DFT results

formula  symmetry  system  theory  remark  substitutional energy [eV]
pyrite-type SiN$_{2}$  -  substitutional silver on the silicon site, 1/16 substitution  LDA  doubtful: it includes the strain energy of another functional's geometry  8.27
tetragonal Rb$_{2}$MgCdF$_{6}$  P4/mmm  substitutional aluminum on the cadmium site, 1/4 substitution  r2SCAN+D3(BJ)-ATM  -  -2.15